The reaction [C4H12NSi]* + Ru(chd)(CO)3 → [C4H12NSi]Ru(chd)(CO)2* + CO (Ru(chd)(CO)3 = tricarbonyl(1,3-cyclohexadiene)ruthenium) at a full inhibitor layer of bis(dimethylamino)dimethylsilane (bound by SiMe2(NMe2)2 + H* → SiC4H12N* + C2H7N; 2.1 per nm²) on amorphous SiO2 surface bearing 4.1 OH groups per nm² (lateral cell area: 1.45 nm²) was studied in optB88-vdW//r²SCAN+rVV10 (remark: not checked against measurements; an unconfirmed saddle; one patch of a glass that a learned potential made; the slab has a lower form), where its saddle-point energy relative to the isolated reactants equals 1.02 eV and its E_a from the adsorbed state equals 2.01 eV. Within HSE06-D3(BJ)//r²SCAN+rVV10, the reaction N-H* + MoO2Cl2 → N-MoO2Cl* + HCl at a full inhibitor layer of methanesulfonic acid (bound by MeSO3H + NH2* → CH3SO3* + NH3; 3.4 per nm²) on a-Si3N4 with 4.3 NH2/nm² and 4.3 NH/nm² (lateral cell area: 1.16 nm²) (remark: not checked against measurements; its edge-sharing tetrahedra may be unusually reactive; one patch of a glass that a learned potential made; the slab has a lower form) is found to have a saddle-point energy relative to the isolated reactants of 0.84 eV, an E_a from the adsorbed state of 1.73 eV, a ΔE_rxn (separated reactants → adsorbed products) of -0.17 eV and an energy of the separated products relative to the separated reactants of 0.15 eV. Within r²SCAN+rVV10, the reaction [C5HF6O2]* + Hf(NMe2)4 → NMe2* + [C5HF6O2]Hf(NMe2)3* (Hf(NMe2)4 = tetrakis(dimethylamido)hafnium) at a full inhibitor layer of hexafluoroacetylacetone (enol) (bound by Hhfac + OH* → C5HO2F6* + H2O; 2.5 per nm²) on amorphous HfO2 surface bearing 6.7 OH groups per nm² (lateral cell area: 1.19 nm²) (remark: not checked against measurements; from a constrained structure, not a true saddle; one patch of a glass that a learned potential made) is found to have a saddle-point energy relative to the isolated reactants of 2.57 eV and an E_a from the adsorbed state of 3.25 eV. Within rev-vdW-DF2//r²SCAN+rVV10, the reaction [C4H9S]* + ZrCl4 → Cl* + [C4H9S]ZrCl3* at a full inhibitor layer of butanethiol (bound by BuSH → C4H9S* + ½ H2; 5.6 per nm²), less one molecule per cell, on pristine (100) surface of TiN (lateral cell area: 1.78 nm²) (remark: not checked against measurements; from a constrained structure, not a true saddle; the reference layer relaxed to a lower form) is found to have a saddle-point energy relative to the isolated reactants of 0.89 eV. Within r²SCAN+rVV10, the reaction [C6H6N]* + HfCl4 → Cl* + [C6H6N]HfCl3 at a full inhibitor layer of aniline (bound by aniline + OH* → C6H6N* + H2O; 4.5 per nm²) on amorphous Al2O3 surface bearing 7.2 OH groups per nm² (lateral cell area: 1.11 nm²) (remark: not checked against measurements; from a constrained structure, not a true saddle; one patch of a glass that a learned potential made; the constraint may raise the top; the slab has a lower form; the true top may be higher) is found to have a saddle-point energy relative to the isolated reactants of 1.78 eV and an E_a from the adsorbed state of 2.11 eV. Within rev-vdW-DF2//r²SCAN+rVV10, the reaction O-H* + RuO4 → O-RuO3(OH)* on disordered RuO2 layer on Ru(0001), with 3.8 OH per nm² (a model of ruthenium's native oxide) (lateral cell area: 1.57 nm²) (remark: r2SCAN+rVV10 missed its lab check on barriers; its electronic state is in doubt; one patch of a glass that a learned potential made) is found to have a saddle-point energy relative to the isolated reactants of -1.02 eV. Within r²SCAN+rVV10, the reaction Ru(EtCp)2 → C14H17Ru* + H* (by C-H scission; Ru(EtCp)2 = bis(ethylcyclopentadienyl)ruthenium) at a full inhibitor layer of HCOOH (bound by HCOOH → CHO2* + ½ H2; 7.6 per nm²), less one molecule per cell, on Ru(0001) (clean surface) (lateral cell area: 1.57 nm²) (remark: not checked against measurements; an unconfirmed saddle) is found to have a saddle-point energy relative to the isolated reactants of 0.64 eV, an E_a from the adsorbed state of 1.54 eV and a ΔE_TS, inhibited minus uninhibited surface, each at its best site of 2.93 eV. Within r²SCAN+rVV10, the reaction HfCp(NMe2)3 → C11H22HfN3* + H* (by C-H scission; HfCp(NMe2)3 = (cyclopentadienyl)tris(dimethylamido)hafnium) at a full inhibitor layer of CF3COOH (bound by CF3COOH → C2OF3* + O* + ½ H2; 3.4 per nm²), less one molecule per cell, on bare W(110) (1.48 nm² cell) (remark: not checked against measurements) is found to have a saddle-point energy relative to the isolated reactants of -1.41 eV, an E_a from the adsorbed state of 0.05 eV and a ΔE_TS, inhibited minus uninhibited surface, each at its best site of 1.81 eV. Within r²SCAN+rVV10, the reaction MoCl5 → MoCl4* + Cl* at a full inhibitor layer of butylphosphonic acid (bound by BuPO3H2 → PC4H10O3* + ½ H2; 5.9 per nm²) on Mo(110) (clean surface) (lateral cell area: 1.54 nm²) (remark: not checked against measurements; from a constrained structure, not a true saddle) is found to have a saddle-point energy relative to the isolated reactants of 5.88 eV. Within r²SCAN+rVV10, the reaction Si-O + H2O → Si-OH + H-O of one molecule with one Si-O bond in P-doped amorphous SiO2 (PSG) with eight Si atoms for every P atom (simulation cell Si32P4O74) (one site selected for a low-lying product, d(Si–O) = 1.65 Å, ∠Si–O–P = 130°, attacked Si with 4 O neighbors, leaving O with 1 P and 1 Si) (remark: barely checked against measurements; the glass is a bond-switching model; probably about 0.2 eV too low, to judge by coupled cluster on molecules) is found to have a transition-state energy relative to the gas-phase molecule and pristine glass of 0.59 eV and an E_TS − E(lowest state of the molecule beside the bond) of 1.04 eV. The reaction [C2H3O2]* + Ta(NMe2)5 → NMe2* + [C2H3O2]Ta(NMe2)4* (Ta(NMe2)5 = pentakis(dimethylamido)tantalum) at a full inhibitor layer of acetic acid (bound by AcOH → C2H3O2* + ½ H2; 6.7 per nm²), less one molecule per cell, on Cu(111) (clean surface) (lateral cell area: 1.48 nm²) was studied in r²SCAN+rVV10 (remark: not checked against measurements; a surface atom is drawn up, over an unknown barrier; from a constrained structure, not a true saddle; the constraint may raise the top), where its saddle-point energy relative to the isolated reactants equals 1.00 eV and its E_a from the adsorbed state equals 1.86 eV. Within r²SCAN on r²SCAN+rVV10 geometries, the reaction Si-Si + H2 → Si-H + H-Si of one molecule with one Si-Si bond in hydrogenated amorphous silicon (a-Si:H) containing 10% hydrogen (H12Si108 supercell) (scission of a representative 2.33 Å Si–Si bond, attacked end attached to 4 Si, leaving end to 4 Si at 89°, 111° and 134° relative to the scissile bond) (remark: barely checked against measurements; a learned potential made the glass; other bonds change too; some cells of the glass have a lower form; probably about 0.2 eV too low, to judge by coupled cluster on molecules) is found to have a transition-state energy relative to the gas-phase molecule and pristine glass of 1.86 eV.